{"compound": "LaMg(100) on top of ZnIn2Te4(100)", "method": "r2SCAN+rVV10", "shortest interatomic distance across the interface [Å]": 2.88, "potential step due to the interface dipole [eV]": -2.55}
{"compound": "Al(111) on top of Nb2O5(100)", "method": "r2SCAN+rVV10", "shortest interatomic distance across the interface [Å]": 1.84, "potential step due to the interface dipole [eV]": -0.854}
{"compound": "Ni3P(110) on top of BaS(100)", "method": "r2SCAN+rVV10", "shortest interatomic distance across the interface [Å]": 2.36, "potential step due to the interface dipole [eV]": 2.04}
{"compound": "NdGa2(10-11) on top of TiO2(110) (P42/mnm)", "method": "r2SCAN+rVV10", "shortest interatomic distance across the interface [Å]": 1.97, "potential step due to the interface dipole [eV]": -1.16}
{"compound": "Ta2Si(101) on top of Bi2Te3(0001)", "method": "r2SCAN+rVV10", "shortest interatomic distance across the interface [Å]": 2.74, "potential step due to the interface dipole [eV]": -0.785}
{"compound": "CoSi2(110) on top of ScAl3N4(010) [wurtzite (11-20)], lattice match 2", "method": "r2SCAN+rVV10", "shortest interatomic distance across the interface [Å]": 1.76, "potential step due to the interface dipole [eV]": 1.89}
{"compound": "Ta(100) on top of trigonal SiO2(01-11)", "method": "r2SCAN+rVV10", "shortest interatomic distance across the interface [Å]": 2.16}
{"compound": "Au(110) on top of MgMoO4(110)", "method": "r2SCAN+rVV10", "shortest interatomic distance across the interface [Å]": 2.45, "potential step due to the interface dipole [eV]": 0.675}